When bare Al(100) following iodine adsorption, 9.4 × 10¹⁴ cm⁻² I added (periodic surface cell, 1.27 nm² in area) is calculated with r2SCAN+rVV10 (remark: a rebuilt layer, which a real surface needn't reach; this method missed its lab check on level shifts), the electron work function is 5.09 eV and the work-function difference, modified minus unmodified surface is 0.67 eV.
We ran r2SCAN+rVV10//rev-vdW-DF2 on CH$_{4}$ on Ir(100) (remark: the same calculation in rev-vdW-DF2 missed its lab check on binding energies) and found that its Gibbs free energy change on adsorption (harmonic) at 200 °C and 10 Pa is 0.59 eV, its Gibbs free energy change on adsorption (harmonic) at 300 °C and 10 Pa is 0.75 eV and its Gibbs free energy change on adsorption (harmonic) at 400 °C and 10 Pa is 0.90 eV.
We ran r2SCAN+rVV10//rev-vdW-DF2 on Al(CH3)Cl2 adsorbed on Al/Ru-terminated RuAl(110) (remark: the same calculation in rev-vdW-DF2 missed its lab check; the slab's lower magnetic state isn't used) and found that its surface binding energy of the adsorbate, E$_{b}$ (negative if bound) is -2.42 eV and its energy of formation from Al(s), CH$_{4}$(g), HCl(g) and H$_{2}$(g) is -3.97 eV.
When an O atom (bonded to 2 In and 1 Zn; to 1 In, 2 Ga and 1 Zn without the defect; 2.55 Å from the defect) at an O vacancy (charge +2; the missing O was bonded to 2 Ga and 1 Zn; nearest metals Zn at 2.2 Å, In at 2.5 Å, Ga at 2.7 Å, Ga at 3.0 Å and Zn at 3.2 Å) in amorphous indium gallium zinc oxide with an atomic ratio of In:Ga:Zn = 2:3:1 is calculated with DFT (r2SCAN) (remark: such values missed their lab check; a learned potential made the glass), the C_Q(¹⁷O) is 4.87 MHz and the quadrupole asymmetry parameter η is 0.63.